With HSE06, we obtain for Li3MoO4(OH) (Cc) a calculated energy gap of 4.15 eV.
With HSE06, we obtain for AlBrCl4 (C2/c) a calculated energy gap of 3.11 eV.
Calculations on RbAuO2 (Cmcm, orthorhombic) with HSE06 yield a calculated energy gap of 3.30 eV.
With PBE, we obtain for Mn2PtAu (P4/mmm) a calculated energy gap of 0.00 eV.